## H at the Σ5 (210)[001] symmetric tilt grain boundary in fcc Ir, most stable site, one solute atom per 0.83 nm²
DFT (r2SCAN) results
shortest H-Ir distance from the solute: 1.80 Å
Bader charge of the H solute: -0.04 e
Voronoi volume of the H solute: 10.5 Å³